First-principles data

| compound | case | method | remark | activation barrier (from the adsorbed state) [eV] | transition-state energy (relative to the separated reactants) [eV] | reverse barrier (from the adsorbed products) [eV] |
|---|---|---|---|---|---|---|
| α-cristobalite SiO2(101) surface with 4.9 single silanol groups/nm² | reaction O-SiCl3* + H2O2 → O-SiCl2(OOH)* + HCl (co-reactant's ligand exchange; following O-H* + SiCl4 → O-SiCl3* + HCl; the grafted Si is bonded to one O of the surface), A_cell = 1.63 nm² | r2SCAN+rVV10 | this method missed its lab check on barriers | 0.86 | 0.15 | 0.72 |